Calculated properties

r2SCAN meta-GGA predicts that PbN3Br (space group P21/m) has a Hill shear modulus of 18.49 GPa, a Hill Young's modulus EH of 48.44 GPa, an isotropic Poisson ratio (VRH) of 0.310, a polycrystalline longitudinal elastic wave velocity vl of 3.355 km/s, a transverse elastic wave velocity in the polycrystal of 1.761 km/s and a θD from the mean sound velocity of 222.4 K.
PET-MAD-S 1.6 (machine-learned potential) gives tetragonal Ba1 P2 Rh1 Ti1 (space group No. 119) a Hill shear modulus of 34.98 GPa, a Hill Young's modulus EH of 90.73 GPa, an elastic stiffness coefficient c11 of 135.3 GPa, an elastic stiffness coefficient c12 of 55.94 GPa, an elastic stiffness coefficient c13 of 48.39 GPa and an elastic stiffness coefficient c33 of 101.9 GPa.
SevenNet-0 (machine-learned potential) gives MnFeB8 (space group P2/m) a Hill shear modulus of 93.73 GPa, a Hill Young's modulus EH of 248.7 GPa, a maximum zone-centre phonon frequency ω_max of the modelled cell of 973.7 cm^-1, a formation energy referenced to the Pnnm phases of MnB₄ and FeB₄ of -6.461 meV per atom, an isotropic Poisson ratio (VRH) of 0.327 and a polycrystalline longitudinal elastic wave velocity vl of 8.952 km/s.
SevenNet-l3i5 (machine-learned potential) predicts that tetragonal Ge2 Mn1 Rh1 Sr1 (space group No. 119) has a Hill shear modulus of 28.56 GPa, a Hill Young's modulus EH of 72.86 GPa, an elastic stiffness coefficient c11 of 105.2 GPa, an elastic stiffness coefficient c12 of 29.44 GPa, an elastic stiffness coefficient c13 of 42.82 GPa and an elastic stiffness coefficient c33 of 59.49 GPa.
SevenNet-l3i5 (machine-learned potential) predicts that tetragonal Au3 V1 (space group No. 129) (remark: doubtful: it relaxed to a cell whose proportions differ from the given one's by over 8%) has a Hill shear modulus of 17.55 GPa, a Hill Young's modulus EH of 50.72 GPa, an elastic stiffness coefficient c11 of 170.5 GPa, an elastic stiffness coefficient c12 of 159.3 GPa, an elastic stiffness coefficient c13 of 144.7 GPa and an elastic stiffness coefficient c33 of 155.2 GPa.
MACE-MPA-0 (machine-learned potential) predicts that orthorhombic Co1 Cu5 Pd3 (space group No. 44) has a Hill shear modulus of 49.42 GPa, a Hill Young's modulus EH of 132.9 GPa, a maximum zone-centre phonon frequency ω_max of the modelled cell of 205.6 cm^-1, a formation energy referenced to the I4/mmm phases of CoPd₈ and CoCu₈ of -77.12 meV per atom, an isotropic Poisson ratio (VRH) of 0.345 and a polycrystalline longitudinal elastic wave velocity vl of 4.634 km/s.
PET-OMat-S (machine-learned potential) predicts that monoclinic Ge1 Si2 Y6 Zn3 (space group No. 12) has a Hill shear modulus of 24.62 GPa, a Hill Young's modulus EH of 65.96 GPa, a maximum zone-centre phonon frequency ω_max of the modelled cell of 267.2 cm^-1, a formation energy referenced to the P4/mmm phases of Y₂ZnSi and Y₂ZnGe of 0.671 meV per atom, an isotropic Poisson ratio (VRH) of 0.340 and a polycrystalline longitudinal elastic wave velocity vl of 4.350 km/s.
EAM (force field) gives tetragonal Ta8 W1 (space group No. 139) a Hill shear modulus of 73.67 GPa, a Hill Young's modulus EH of 197.0 GPa, an elastic stiffness coefficient c11 of 277.4 GPa, an elastic stiffness coefficient c12 of 166.1 GPa, an elastic stiffness coefficient c13 of 165.1 GPa and an elastic stiffness coefficient c33 of 268.4 GPa.
SevenNet-0 (machine-learned potential) predicts that trigonal Co10 Ir1 Ni3 (space group No. 156) has a Hill shear modulus of 69.43 GPa, a Hill Young's modulus EH of 182.8 GPa, an elastic stiffness coefficient c11 of 267.4 GPa, an elastic stiffness coefficient c12 of 152.6 GPa, an elastic stiffness coefficient c13 of 87.90 GPa and an elastic stiffness coefficient c33 of 300.2 GPa.
PET-OMAD-S (machine-learned potential) predicts that orthorhombic As2 S1 Sc8 Se5 (space group No. 71) has a Hill shear modulus of 47.87 GPa, a Hill Young's modulus EH of 122.5 GPa, a maximum zone-centre phonon frequency ω_max of the modelled cell of 269.1 cm^-1, a formation energy referenced to the Cmmm phases of Sc₄AsSe₃ and Sc₄AsS₃ of 8.882 meV per atom, an isotropic Poisson ratio (VRH) of 0.280 and a polycrystalline longitudinal elastic wave velocity vl of 5.585 km/s.
PET-OMat-S (machine-learned potential) predicts that tetragonal Cu1 In5 (space group No. 140) has a Hill shear modulus of 8.82 GPa, a Hill Young's modulus EH of 24.59 GPa, an elastic stiffness coefficient c11 of 53.17 GPa, an elastic stiffness coefficient c12 of 24.46 GPa, an elastic stiffness coefficient c13 of 34.92 GPa and an elastic stiffness coefficient c33 of 51.72 GPa.
GGA-PBEsol predicts that tetragonal Cs2 F6 Mg1 Mn1 (space group No. 123) has a Hill shear modulus of 35.81 GPa, a Hill Young's modulus EH of 91.90 GPa, an elastic stiffness coefficient c11 of 122.5 GPa, an elastic stiffness coefficient c12 of 38.51 GPa, an elastic stiffness coefficient c13 of 51.02 GPa and an elastic stiffness coefficient c33 of 109.7 GPa.
PET-OMat-S (machine-learned potential) predicts that monoclinic Co1 Cu1 Ni2 Pt1 (space group No. 5) has a Hill shear modulus of 77.95 GPa, a Hill Young's modulus EH of 205.8 GPa, a maximum zone-centre phonon frequency ω_max of the modelled cell of 268.0 cm^-1, a formation energy referenced to the Imm2 phases of CoNi₂Cu₂ and CoNi₂Pt₂ of -18.05 meV per atom, an isotropic Poisson ratio (VRH) of 0.320 and a polycrystalline longitudinal elastic wave velocity vl of 4.958 km/s.
PET-OMat-S (machine-learned potential) gives In4P3Sb (space group R3m) a Hill shear modulus of 19.55 GPa, a Hill Young's modulus EH of 51.84 GPa, an elastic stiffness coefficient c11 of 84.12 GPa, an elastic stiffness coefficient c12 of 32.26 GPa, an elastic stiffness coefficient c13 of 29.41 GPa and an elastic stiffness coefficient c33 of 96.29 GPa.
SevenNet-l3i5+D3(BJ) (machine-learned potential) predicts that trigonal I2 La2 Pb1 (space group No. 164) has a Hill shear modulus of 4.92 GPa, a Hill Young's modulus EH of 13.82 GPa, an elastic stiffness coefficient c11 of 27.41 GPa, an elastic stiffness coefficient c12 of 21.23 GPa, an elastic stiffness coefficient c13 of 21.77 GPa and an elastic stiffness coefficient c33 of 29.57 GPa.
PET-OMat-S (machine-learned potential) gives tetragonal Si2 Ta2 V1 (space group No. 127) a Hill shear modulus of 117.8 GPa, a Hill Young's modulus EH of 295.5 GPa, an elastic stiffness coefficient c11 of 329.1 GPa, an elastic stiffness coefficient c12 of 126.7 GPa, an elastic stiffness coefficient c13 of 144.2 GPa and an elastic stiffness coefficient c33 of 311.5 GPa.